{"formula": "monoclinic Sn₂Au₃Sb₂", "sg": "C2/m", "case": "(1 1 0) surface plane, 12.1 Å thick film", "xc": "SevenNet-0 (machine-learned potential)", "surface energy σ [J m-2]": 0.20}